{"formula": "Ta3Nb3As3Sb2P", "sg": "#5", "case": "(001) plane strained biaxially by -2.25%, remaining dimensions unchanged", "xc": "r2SCAN", "lowest Γ-point phonon frequency excluding acoustic modes (imaginary reported as negative) [cm⁻¹]": 86.93}